Simulation summary

* (110) orthorhombic Ni2PtFe surface (Pmmm, orthorhombic), 4.2 Å film: r2SCAN work function 5.12 eV
* monoclinic TaFeSe4 (Cm, monoclinic), free-standing 2D crystal, 1 layer: PBE+D3(BJ) work function 4.67 eV
* (010) orthorhombic ordered Ta0.5Nb0.5P surface (Imm2, orthorhombic), 10.0 Å film: LDA work function 4.69 eV
* (010) orthorhombic NbTi2Zr2N5 surface (Immm, orthorhombic), 4.4 Å film: PBE work function 2.55 eV
* (010) orthorhombic NiPtCo surface (Imm2, orthorhombic), 7.3 Å film: vdW-DF-cx work function 4.81 eV
* (111) L12 FePd3 surface, 11.0 Å film: PBE work function 4.89 eV
* (001) orthorhombic Ti2ZrN3 surface (Immm, orthorhombic), 4.6 Å film: PBE work function 3.49 eV
* α-NiS (P63/mmc), (10-10) surface, 9.0 Å film: PBE work function 5.37 eV
* rhombohedral NbSSe (R3m, rhombohedral), free-standing 2D crystal, 4 layers: PBE+D3(BJ) (remark: doubtful) work function 5.64 eV
* TiSe (Pnma), (100) surface, 6.4 Å film: PBEsol work function 4.73 eV
* (001) monoclinic CuCoTe4 surface (P21/c, monoclinic), 12.7 Å film: PBEsol work function 4.64 eV
* (010) orthorhombic PdHfSi surface (Pnma, orthorhombic), 7.7 Å film: LDA work function 4.61 eV
* ordered GaSe0.5S0.5, neutral gallium vacancy (V(Ga)) (next to 1 Ga and 3 Se) in a sheet, 36-atom cell: LDA (remark: doubtful) work function 5.82 eV
* (10-10) trigonal Sn4CuAu3 surface (P-3m1, trigonal), 3.7 Å film: PBEsol work function 4.42 eV
* (001) tetragonal LaC2 surface, 16.3 Å film: PBEsol work function 4.20 eV
* MnP-type PdGe (Pnma), (010) surface, 8.9 Å film: PBEsol work function 4.65 eV
* Zr2TaC3 (I4/mmm), (001) surface, 20.6 Å film: PBEsol work function 3.42 eV
* (10-10) trigonal AlIn2P3 surface (P-3m1, trigonal), 13.0 Å film: PBEsol work function 4.61 eV
* (100) tetragonal Ta2Se surface (P4/nmm, tetragonal), 6.7 Å film: rev-vdW-DF2 work function 4.16 eV
* Ca2AgGe (Amm2), (010) surface, 7.7 Å film: PBE work function 2.96 eV
* LuMg3, (111) surface slab, about 10 Å thick, with Sc for the outermost Lu: LDA work function 3.77 eV
* (100) monoclinic Ni3Fe2 surface (C2/m, monoclinic), 7.1 Å film: LDA work function 4.27 eV
* HfSi, (001) surface slab, about 8 Å thick, with Pt for the outermost Hf: PBEsol work function 4.88 eV
* (110) CsCl-type TiRu surface, 17.2 Å film: PBEsol work function 4.55 eV